Computed values

1. rock-salt HfC in Fm-3m: TM near-Fermi-level density of states (DOS, window half-width ≈ 0.4 eV) 0.139 states/eV per atom
2. Cu2ZnGeTe4 in I-4, Co substituting for Ge, 1 in 4: DFT (LDA) (remark: doubtful: the moment doesn't fit the electron count, so bands are partly filled on this k-mesh) total spin magnetic moment of the cell 2.047 Bohr magnetons, maximum local spin moment 1.746 Bohr magnetons
3. Co2Ag3Al3 in Cm, (010) surface, 4.3 Å film: DFT-r2SCAN (remark: doubtful) electron work function 4.16 eV
4. monoclinic Hf₄S in P2/c, no. 13, (001)-oriented surface, 5.7 Å slab: rMS-RPBEl near-Fermi-level density of states (DOS, window half-width ≈ 0.2 eV) 1.191 states/eV per atom